Within our DFT code (PBEsol), Si: the Si(001) surface with 1 B, 2 P and 2 H added, and 2 Si removed, structure 6528b0 is found to have an energy referenced to the starting point of -1.93 eV. magnesium-doped GaN with a dopant concentration of 10^17 cm⁻³, grown at 1050 °C and anion share 1 was studied in our DFT code (r2SCAN), where its E_F (T = 300 K) equals 0.211 eV. Within our DFT code (PBEsol), HfO2: monoclinic HfO2 with 1 Ag, 1 F and 1 H added, in charge state +2, structure 72155e is found to have an energy referenced to the starting point of -0.27 eV. Within rev-vdW-DF2, Tl2SrXeS2 (R-3m) is found to have a calculated electronic band gap of 2.07 eV. Pt on Ru(0001) at 150 °C was studied in VASP (RPBE), where its E_exch with layer 2 (minimum) equals 0.61 eV, its M–CO stretching frequency of atop CO equals 476 cm^-1, its C–O stretching frequency of atop CO equals 2078 cm^-1, its thermal desorption temperature equals 318 K and its fractional coverage of CO equals 0.24 ML. CsLiO (R3̄m, rhombohedral) was studied in HSE06+D3, where its calculated smallest direct gap equals 3.65 eV, its ρ_calc equals 4.77 g/cm^3 and its formation energy with respect to competing phases equals 168 meV atom⁻¹. Within our DFT code (r2SCAN), GaAs, doped with 10^16 cm⁻³ Zn, grown at 850 °C with anion share 0.45 (remark: in holes, at the solubility limit) is found to have a common logarithm of the doping limit per cubic centimetre of 20.60. CsCaRh₄Ge₄ (P4/mmm, tetragonal) was studied in r2SCAN, where its net magnetization equals 0.00 μB/atom.